silicon-I, Liᵢ–Zn_Si, total spin moment of 1 μB in the 0 charge state and 0 μB in the -1 charge state by DD-r²SCAN → mass-weighted atomic displacement between the relaxed 0 and -1 charge states 1.16 amu^½ Å, largest atomic displacement between the 0 and -1 charge states 0.08 Å
single Ir atom on free-standing monolayer 1H-MoSe₂ with a V_MoSe6 vacancy complex (one Mo and its six Se neighbours missing), where the atom settles on the sheet by r²SCAN+rVV10 → electrons lost by Ir according to Bader charge analysis -0.73 e, local magnetic moment on the Ir atom from Hirshfeld partitioning 0.06 Bohr magnetons, net spin moment 3 Bohr magnetons, minimum Ir–Mo distance 2.37 Å
clean (110) facet of W, bis(diethylamino)silane adsorbed on a full inhibitor layer of butanethiol (bound by BuSH → C4H9* + S* + ½ H2; 2.7 per nm²), less one molecule per cell,, 1.48 nm² supercell by optB88-vdW//r²SCAN+rVV10 (remark: not checked against measurements) → adsorption energy for molecular (undissociated) adsorption, negative if favourable -2.70 eV
the reaction SiI3N(CH3)2* → SiI2N(CH3)2* + I* on Si-terminated NbSi2(10-12) by RPBE//rev-vdW-DF2 (remark: further bonds break past the saddle; the reactant is unbound in this method, so this means little) → intrinsic activation energy of the surface step, from the adsorbed reactant 0.11 eV